Calculations on Sc$_{5}$As$_{2}$Te$_{2}$ (Cmce, #64) with DFT (r2SCAN) yield an avg. Bader vol. (Sc) of 12.5 Å³, an avg. Bader vol. (As) of 28.9 Å³ and an avg. Bader vol. (Te) of 38.3 Å³.
Calculations on Sr$_{5}$Ag$_{3}$ (I4/mcm, #140) with DFT (r2SCAN) yield a number of electrons in occupied 4d states per Ag atom of 9.9 and an occupied Ag 4d band center relative to the Fermi level of -4.90 eV.
With r2SCAN+rVV10, we obtain for Sn$_{3}$SeS$_{2}$ (P-3m1, #164) a computed band gap with SOC of 0.16 eV.
Calculations on Mg2InAl (Pmmm) with DFT (r2SCAN) yield a Mg-site V$_{zz}$ of 0.02 ×10²¹ V/m², an In-site V$_{zz}$ of 3.10 ×10²¹ V/m², an asymmetry parameter of the electric field gradient at In of 0.69, a size of the In NMR quadrupolar coupling C$_{Q}$ of 57.9 MHz, a max. NQR freq. (In) of 9.26 MHz and an Al-site V$_{zz}$ of -0.82 ×10²¹ V/m².
With DFT (r2SCAN), we obtain for InHf2(PO4)3 (R-3c) a size of the Hf NMR quadrupolar coupling C$_{Q}$ of 436 MHz, a max. NQR freq. (Hf) of 93.3 MHz, a P-site V$_{zz}$ of 0.53 ×10²¹ V/m² and an asymmetry parameter of the electric field gradient at P of 0.96.
Calculations on RhPt$_{3}$Al$_{4}$ (R3, #146) with DFT (r2SCAN) yield an E$_{f}$ of -1.07 eV per atom.
With DFT (r2SCAN), we obtain for YSc2Mg2 (Cmcm) a net spin moment of 0.26 μ_B/atom.
With hybrid DFT (HSE06), we obtain for Na3Li2AlF9 (P-3m1) a computed band-gap energy of 0.00 eV.
With r2SCAN+rVV10, we obtain for YS$_{2}$Br$_{2}$ (P-1, #2) a V/N of 31.2 Å³/atom.
With r2SCAN+rVV10, we obtain for CsRbSiOSeS (C2/m) an avg. Bader vol. (Cs) of 39.0 Å³, an avg. Bader vol. (Rb) of 30.6 Å³, an avg. Bader vol. (Si) of 5.0 Å³, an avg. Bader vol. (O) of 19.3 Å³, an avg. Bader vol. (Se) of 46.1 Å³ and an avg. Bader vol. (S) of 37.9 Å³.
With DFT (r2SCAN), we obtain for Cu$_{6}$IO$_{8}$Br (Fm-3m, #225) a Cu-site μ$_{spin}$ magnitude (incl. SOC) of 0.57 μ_B.
With r2SCAN+rVV10, we obtain for Ra$_{2}$Ca$_{2}$Bi$_{2}$S (I4/mmm, #139) an effective mass of conduction electrons within the a–b plane of 0.20 m_e and an effective electron mass in the c direction of 1.2 m_e.
With DFT (r2SCAN), we obtain for Sc$_{8}$Ru$_{2}$Ga (Imm2, #44) a V/N of 20.6 Å³/atom.
Calculations on Sr2Pd4CuSi3 (P-4m2) with DFT (r2SCAN) yield a CIELAB lightness L* of 80, a CIELAB a* of 2, a CIE b* of 13 and a chroma C* of 13.
With r2SCAN+U, we obtain for SrFe$_{4}$O$_{8}$ (P-1, #2) a Sr-site V$_{zz}$ of -11.5 ×10²¹ V/m², an asymmetry parameter of the electric field gradient at Sr of 0.33, a size of the Sr NMR quadrupolar coupling C$_{Q}$ of 84.5 MHz and a max. NQR freq. (Sr) of 14.0 MHz.
With DFT (r2SCAN), we obtain for YRhGe (P-62m, #189) an unscreened Drude ħω_p of 4.07 eV, an unscreened plasma energy (minimum over polarisation directions) of 1.31 eV, a lowest plasmon energy of 15.54 eV, an α$_{s}$ (opaque sample) of 46 %, a daylight transmittance of a 10 nm film of 33 % and a spectral extent of optical hyperbolicity of 0.55 eV.
With DFT (r2SCAN), we obtain for TaMo$_{4}$Si$_{3}$ (I4/mcm, #140) a number of electrons in occupied 5d states per Ta atom of 4.1, an occupied Ta 5d band center relative to the Fermi level of -3.01 eV, a number of electrons in occupied 4d states per Mo atom of 5.4, an occupied Mo 4d band center relative to the Fermi level of -2.93 eV, a number of electrons in occupied 3p states per Si atom of 2.7 and an occupied Si 3p band center relative to the Fermi level of -4.39 eV.
With r2SCAN+rVV10, we obtain for BaS$_{3}$ (P2$_{1}$2$_{1}$2, #18) an average partial charge on barium by Bader partitioning of 1.52 e and an average partial charge on sulfur by Bader partitioning of -0.51 e.
With DFT (r2SCAN), we obtain for Ti$_{3}$PtN (Pm-3m, #221) a real permittivity ε′ at 633 nm of 4.5 and a dielectric loss factor ε″ at 633 nm wavelength of 27.
Calculations on C$_{13}$H$_{17}$N$_{3}$O (P2$_{1}$, #4) with r2SCAN+rVV10 shifted to the HSE06 gap yield an index of refraction for b-polarized light (589 nm) of 1.61, a 589 nm refractive index along an indicatrix axis inclined at 22° to a of 1.78 and a principal index of refraction at λ = 589 nm with vibration direction 26° from c of 1.82.
With DFT (r2SCAN), we obtain for Ba3LaIrO6 (R-3c) a C$_{11}$ of 153 GPa, a C$_{12}$ of 72.3 GPa, a C$_{13}$ of 69.8 GPa, a C$_{33}$ of 219 GPa, a C$_{44}$ of 51.4 GPa and a C$_{14}$ of 5.9 GPa.
With r2SCAN+rVV10, we obtain for LaZr$_{4}$Se$_{8}$ (R-3m, #166) a C$_{11}$ of 118 GPa, a C$_{12}$ of 27.7 GPa, a C$_{13}$ of 30.5 GPa, a C$_{33}$ of 65.5 GPa, a C$_{44}$ of 30.4 GPa and a C$_{14}$ of -14.1 GPa.
Calculations on YTeCl (Pmmn, #59) with r2SCAN+rVV10 yield a valence-band density-of-states effective mass of 0.97 m_e, a valence band effective density of states N$_{v}$ at room temperature of 2.4e+19 cm^-3 and a VB1–VB2 splitting of 0.66 eV.
With DFT (r2SCAN), we obtain for CrUOSe$_{2}$ (C2/m, #12) a computed E$_{g}$ (insulating spin channel) of 0.78 eV.